Calculated properties

crystal & symmetry & functional & remark & excess enthalpy over a mechanical mixture of P$\bar{6}$2m ScAuSn and P$\bar{6}$2m ScAuZn [meV per atom] \\
\hline
Sc3Au3ZnSn2 & Amm2 & r²SCAN+D3(BJ)+SOC & doubtful: it includes the strain energy of another functional's geometry & -36.38 \\